First-principles data

## [Ge(C₄H₄O₆)(OH)₂(H₂O)] species in an aqueous medium, trigonal bipyramidal, singlet, ligand bound by 1 alcohol O and 1 carboxyl O, protonated at alcohol O and carboxyl O; ligand, in any protonation state: L-tartrate
ωB97M-V/SMD//B3LYP-D4 with no outer waters results
Wiberg bond order from Ge to the ligand's alcohol O: 0.68
Wiberg bond order from Ge to the ligand's carboxyl O: 0.52
Wiberg bond order from Ge to hydroxide: 0.78
Wiberg bond order from Ge to water: 0.34

## aqueous cleavage of the Si-O bond of SiF3-OSi(CH3)3 (a cluster model of a silylated oxide or low-k film) by water (helped by H3PO4), extra explicit waters: 3, etchant: 1 M, mechanism: associative
r²SCAN-D4/SMD//B3LYP-D4 results
remark: this method missed its lab check
Gibbs energy of the fourth transition state relative to the separated reactants (Si-O breaks, 25 °C): 53.3 kJ/mol
Gibbs energy of the product complex relative to the separated reactants (25 °C): 22.2 kJ/mol

## amorphous TiO₂ with 4.1 OH nm⁻² after the reaction O-H* + MoCl₅ → O-MoCl₄* + HCl, H2 adsorbed, 1.46 nm² supercell
transition-state theory on optB88-vdW//r²SCAN+rVV10 results
remark: not checked against measurements; one patch of a glass that a learned potential made
log10 of the rate constant of molecular desorption in s⁻¹ (350 °C): 13.1
log10 of the rate constant of molecular desorption in s⁻¹ (450 °C): 13.1

## the Al vacancy on Al-terminated L12 Al3Lu(110), ideal cut, lowest-energy termination
RPBE + transition-state theory with r²SCAN vibrations results
remark: the same calculation in r2SCAN missed its lab check on pure metals' adatoms; a lower path may exist; this ideal face wouldn't be stable in equilibrium
log10 of the defect's own diffusion coefficient in cm²/s at 300 °C (across [001]): -14.1
log10 of the surface mass-transport diffusivity δD in cm³/s at 100 °C (across [001], stoichiometric crystal): -30.9
log10 of the surface mass-transport diffusivity δD in cm³/s at 300 °C (across [001], stoichiometric crystal): -23.4
log10 of the surface mass-transport diffusivity δD in cm³/s at 400 °C (across [001], stoichiometric crystal): -21.3

## amorphous In-Ga oxide (In:Ga = 1:1), O atom (bonded to 3 Ga; 2.98 Å from the defect) at an O vacancy (charge +2; the missing O was bonded to 1 In and 2 Ga; nearest metals Ga at 2.3 Å, Ga at 2.3 Å, Ga at 2.6 Å, Ga at 2.8 Å and In at 3.1 Å)
HSE06 on r²SCAN geometries results
remark: such values missed their lab check; a learned potential made the glass
quadrupole coupling C_Q of ¹⁷O: 6.43 MHz

## m-ZrO₂, C interstitial (Cᵢ), charge +2, C1 symmetry, local vibrational mode: the 2nd highest of 3, an asymmetric O-C-O stretch
RPBE at r²SCAN's lattice results
remark: its lab check passed, but had no case like this
harmonic wavenumber: 1143 cm-1

## rutile TiO2 with 1 Dy for Ti and 1 interstitial H in 8 formula units, lowest arrangement found, stress-free, space group P1
DFT (PBEsol) results
remark: not checked against measurements
lowest zone-center optical phonon (25-atom cell, no LO-TO splitting): 38 cm-1
highest zone-center optical phonon (25-atom cell, no LO-TO splitting): 3300 cm-1

## wurtzite Al₀.₇₅Sc₀.₂₅N co-doped with Mg (4.17% of cation sites) and Hf (4.17% of cation sites), no applied stress, one SQS realization with cell contents Al₃₂Sc₁₂Hf₂Mg₂N₄₈
r²SCAN+rVV10 results
mean Born effective charge of Mg (perpendicular to c): 1.86 e
mean Born effective charge of Mg (along c): 1.93 e
mean Born effective charge of N (perpendicular to c): -2.72 e
mean Born effective charge of N (along c): -2.90 e

## tetragonal (P42/nmc) ZrO2 with Al on 6.25% of the cation sites and compensating vacancies on 1.56% of the O sites, clamped to the polar phase's (001) plane at -3% biaxial strain, in its own lowest orientation, one quasi-random Zr30Al2O63 cell
r²SCAN+rVV10 results
effective coordination number of Al: 4.0
mean bond length of Al: 1.803 Å
effective coordination number of Zr: 6.4
mean bond length of Zr: 2.128 Å
effective coordination number of O: 3.1
mean bond length of O: 2.100 Å

## ZrHfO₄ (No. 7), F substituting for O (F(O)), polar o-phase, alternating Hf/Zr (001) layers, q = +1, 3-coordinate O site, defect point group C1
r2SCAN meta-GGA results
bond length F-Hf (the shortest at the defect): 2.141 Å
net spin moment: 0 μB

## reaction AlH3(N(CH3)3)* → AlH2(N(CH3)3)* + H* on Al-terminated θ-CuAl2(001) precovered with 2.2 acac per nm², 1.83 nm² cell, acac: acetylacetonate
r²SCAN+rVV10//rev-vdW-DF2 results
remark: the same calculation in rev-vdW-DF2 missed its lab check on clean surfaces' barriers; the layer has a lower arrangement that the search missed; the barrier may be too high, as the path starts above the reactants' lowest state; the layer rearranges into a higher form than its reference, and a lower one may exist; the clean surface's cell may differ in width
energy of the transition state less that on the clean surface, both relative to the gas: 0.97 eV

## organosilicate glass (SiCOH) with one methyl group to three Si (modelled as Si30C10O55H30), reaction Si-CH3 + H2O → Si-OH + CH4 of one molecule with one Si-CH3 bond, at one 1.83 Å bond picked as typical, with the attacked Si bonded to O at 1.61, O at 1.63, O at 1.65 and C at 1.83 Å, and the leaving C to 3 H and 1 Si at angles of 110°, 111° and 112° to the bond
PBE0-D3(BJ) on r²SCAN+rVV10 geometries results
remark: the same calculation in r2SCAN+rVV10 missed its lab check on reaction energies; the glass is a bond-switching model
reaction energy (from the free gas and the empty glass, with the by-product removed to the gas, negative if favourable): -0.98 eV

## process e⁻ + Rh(CO)(NO) → Rh(NO)⁻ + CO (DEA, gas phase)
CCSD(T)//ωB97X-D3(BJ) results
remark: not checked against measurements; some of this molecule's thresholds have a large triples correction
thermochemical threshold energy at 0 K: 0.89 eV

## AlAs (F-43m), Tl on Al's site at the antiphase boundary on (110), after sliding sideways from the ideal structure, charge 0
HSE06 on r²SCAN geometries results
remark: not checked against measurements; the reference site may not be converged
segregation energy (on the site nearest the fault plane, negative if bound): -0.581 eV

## the gas-phase reaction GaMe2(NEt2) → GaMe(NEt2) + Me
ωB97M(2)//PBE0-D3(BJ) results
remark: not checked against measurements
bond dissociation enthalpy at 298 K: 326.6 kJ/mol

## GaAs (F-43m) with Bi replacing 3.12% of the As atoms (6.9×10²⁰ cm⁻³), periodically repeated neutral dopants, lattice constants fixed at the undoped r2SCAN values, no SOC
HSE06 on r²SCAN geometries results
remark: not checked against measurements
number of free carriers per dopant in the host's bands: 0.00
computed band gap of the undoped host: 1.304 eV
computed gap between the doped cell's filled and empty bands (at the sampled k-points): 1.232 eV

## amorphous Si3N4 with 4.3 NH2 and 4.3 NH per nm², reaction Mo(CO)6 → MoC6O6(NH2)* (in which the surface's Si-N bond parts, with what it took from the surface in brackets) at a full inhibitor layer of HCOOH (bound by HCOOH + NH2* → CHO2* + NH3; 4.3 per nm²), less one molecule per cell,, 1.16 nm² cell, gas at 10 Pa
transition-state theory on HSE06-D3(BJ)//r²SCAN+rVV10 results
remark: not checked against measurements; an unconfirmed saddle; its edge-sharing tetrahedra may be unusually reactive; one patch of a glass that a learned potential made; the slab has a lower form; with estimated vibrations
log10 of the net rate per site in s⁻¹, ignoring competing reactions (150 °C): -9.3
log10 of the net rate per site in s⁻¹, ignoring competing reactions (250 °C): -7.9
log10 of the net rate per site in s⁻¹, ignoring competing reactions (350 °C): -7.1

## W(110) surface carrying 10.6 adsorbed hydrogen atoms per nm², with no termination before adsorption, 0.85 nm² surface cell
r²SCAN+rVV10 results
remark: from a provisional projection
mean H-W ICOHP (added H bonded to 3 W): -1.66 eV
mean H-W bond order ICOBI (added H bonded to 3 W): 0.22

## rutile TiO₂ with 2 Ti replaced by La and 1 oxygen vacancy in a supercell of 8 formula units, (110) film commensurately strained to a SnO₂ substrate, minimum-energy configuration among those examined, P1, ideal rutile axes ordered a ≤ b
DFT-LDA results
remark: the same calculation in PBEsol on the r2SCAN+rVV10 structure missed its lab check; the rutile cell is probably only metastable; the rutile cell is partly reconstructed; for one orientation of the dopants
optical permittivity along a: 5.02
optical permittivity along b: 5.16
optical permittivity along c: 5.42

## cubic InP (No. 216), O-H pair (O(P)–Hᵢ), charge +2, atom: In with 1 O at 2.29 Å and 3 P at 2.53 to 2.56 Å, 2.3 Å from the defect
r2SCAN meta-GGA results
Bader charge of In (ground state): 0.96 e
change in the Bader charge of In (from the perfect crystal): 0.14 e

## gas-phase ion-pair formation e⁻ + InMe(NMe3) → InMe⁻ + NMe3⁺ + e⁻
r²SCAN-D4//ωB97X-D3(BJ) results
remark: not checked against measurements
thermochemical threshold energy at 0 K: 7.67 eV

## layered hexagonal (held flat) AlN with Sc on 50% of the cation sites, clamped to the wurtzite phase's (0001) plane at -2% biaxial strain, one quasi-random Al24Sc24N48 cell
r2SCAN meta-GGA results
remark: not checked against measurements
lattice constant a: 3.309 Å
lattice constant c: 4.568 Å

## fcc Cu, Ga substitutional (Ga(Cu))
RPBE results
remark: the same calculation in PBEsol missed its lab check
isotropic principal value of the elastic dipole (positive if it expands the crystal): 2.4 eV

## InGaZnO₄ quenched into the amorphous state at 270 K ps⁻¹, O atom (bonded to 3 Ga and 1 Zn; 3.14 Å from the defect) at an O vacancy holding one H (charge +1; as H on metal; the missing O was bonded to 1 In and 3 Zn; nearest metals Zn at 1.9 Å, Zn at 1.9 Å, Zn at 2.3 Å, In at 2.4 Å and Ga at 3.6 Å)
r2SCAN meta-GGA results
remark: not checked against measurements; a learned potential made the glass; without the cell's charged background, about 0.2 eV higher per unit of positive charge; with the core hole its sign may differ
initial-state O 1s binding-energy shift (relative to its element's mean in the defect-free film): 1.05 eV
initial-state O 1s binding-energy shift (relative to the same atom without the defect): 0.16 eV